Computed values

Q: What does LDA on r2SCAN+rVV10 geometries give for a shorted capacitor of polar (Pca21) Hf0.5Zr0.5O2 (111) between N-ended VN(111) electrodes (6 cation planes thick, ordered alloy, rock-salt VN strained to fit the film, abrupt single-domain model, polarization counted from cubic fluorite) (remark: not checked against measurements; the electrode is strained by up to 6.9%; an electrode reconstructed)?
A: The out-of-plane electric field in the film (negative if it opposes the polarization) is -0.7 MV/cm.

Q: What does ωB97X-D3(BJ) give for the ZnH(C₂H₅)···AlH₂(C₂H₅) product complex formed by gas-phase ligand exchange between Zn(C₂H₅)₂ and AlH₃ (in the singlet electronic state)?
A: The entropy at 298 K and 1 bar relative to the separated reactants is -143.3 J/(mol K), the Zn-Al distance (additional bond between the two reactants) is 2.52 Å, the Zn-Al Mayer bond order (additional bond between the two reactants) is 0.34, the Zn-H distance (additional bond between the two reactants) is 1.76 Å, the Zn-H Mayer bond order (additional bond between the two reactants) is 0.47 and the total Hirshfeld charge on the first reactant's atoms is 0.07 e.

Q: What does RPBE give for the substitutionally Te-doped Σ5 (310)[001] symmetric tilt GB in fcc Cu (GB coverage of one Te atom per 0.20 nm², uniaxial strain along the GB normal at 0 K with no lateral strain, 40-site bicrystal supercell, shortest dimension 3.6 Å, 12 Å between GBs, zero strain at the solute-free bicrystal length, positive in tension) (remark: not fully relaxed)?
A: The normal stress (at 15.75% strain) is 6.1 GPa, the normal stress (at 16.5% strain) is 6.2 GPa and the normal stress (at 18% strain) is 5.9 GPa.

Q: What does optB88-vdW//rev-vdW-DF2 give for SiH₂CH₃ adsorbed on Si-terminated PtSi(011) (axes b < a < c) (remark: the same calculation in rev-vdW-DF2 missed its lab check)?
A: The formation energy (against CH4(g), SiH4(g) and H2(g)) is -0.80 eV.